First-principles data

the reaction RhCl(CO)2* + B* → Rh(CO)2* + BCl* on Rh(100) by harmonic transition-state theory on rev-vdW-DF2 (remark: this method missed its lab check on barriers) -> log10 of the forward reaction rate per site in s⁻¹ at unit coverages and 200 °C 5.2, log10 of the forward reaction rate per site in s⁻¹ at unit coverages and 300 °C 6.5, log10 of the forward reaction rate per site in s⁻¹ at unit coverages and 400 °C 7.4, common logarithm of the rate constant of the back reaction in s⁻¹ per site, at 300 °C and unit coverages 8.0
dissociation of adsorbed Si₂H₆ into adsorbed SiH₃SiH₂ and H on I-precovered Mo(321) (6.3 I atoms per nm²), 1.11 nm² surface supercell by harmonic transition-state theory on rev-vdW-DF2 (remark: this method missed its lab check on clean surfaces' barriers; the layer rearranges into a higher form than its reference, and a lower one may exist; an adsorbate has partly split; an adsorbed state may be short-lived; it may split as it lands; the saddle is mainly another motion than the bond's breaking) -> log10(kf/s⁻¹) at 200 °C 12.1, log10(kf/s⁻¹) at 300 °C 12.3, log10(kf/s⁻¹) at 400 °C 12.4